## Cu2ZnSiTeS3 [P1], (101) surface
r²SCAN+rVV10 results
surface energy γ: 0.63 J/m²

## NbCd15Hg8Se16S8 [P1]
r²SCAN+rVV10 results
ρ: 6.15 g/cm³
energy relative to competing phases: 92 meV per atom
E_coh per atom: 2.62 eV atom⁻¹
DOS at E_F: 0.06 per eV per atom

## Mn3Co4Ga [Im-3m], (211) surface
DFT-r2SCAN results
surface energy γ: 2.30 J/m²

## Sr3Ga2N4 [C2/c]
DFT-r2SCAN results
ρ: 5.40 g/cm³
energy relative to competing phases: 12 meV per atom
E_coh per atom: 4.14 eV atom⁻¹
lab value: Sr3Ga2N4 (orthorhombic, Pnna): density 5.204 g/cm³ (X-ray density)

## La15YCu16O48 [Cm]
r²SCAN+U results
average volume per atom: 11.5 Å³/atom

## CrAlMgS4 [Imma]
DFT-HSE06 results
highest magnetic moment on any atom: 2.85 Bohr magnetons
saturation magnetisation μ_0M_s: 0.00 T
magnetic energy difference ΔE = E_other − E_FM (lowest-energy other order): -6 meV per magnetic atom

## Li4Ni3SnP4O16 [Pm]
r²SCAN+U results
remark: the magnetic order is undecided
net spin moment: 0.07 μ_B/atom

## Sn5GaMn6Zr [P-6m2]
DFT-r2SCAN results
average energy of a set of vacancies: 1.08 eV

## SnSb4Te7 [P-3m1]
DFT-HSE06 results
calculated E_gap: 0.42 eV

## W4Sr7O19 [C2/m], Y at the Sr position
the study of a defect in HSE06 (with r²SCAN's lattice and size correction) results
E_C − E_D (HSE06): 0.51 eV
deepest defect energy level above the VBM or below the CBM, whichever is closer (DFT-HSE06): 0.51 eV

## Gd3In5O12 [Ia-3d]
DFT-r2SCAN results
remark: the magnetic order is undecided
highest magnetic moment on any atom: 6.91 Bohr magnetons
saturation magnetisation μ_0M_s: 0.87 T
magnetic energy difference ΔE = E_other − E_FM (lowest-energy other order): 0.0 meV per magnetic atom

## VBa2S4 [Pnma]
DFT-r2SCAN results
remark: the magnetic order is undecided
highest magnetic moment on any atom: 0.86 Bohr magnetons
saturation magnetisation μ_0M_s: 0.06 T
absolute spin polarisation at the Fermi level: 100 %
magnetic energy difference ΔE = E_other − E_FM (lowest-energy other order): 4 meV per magnetic atom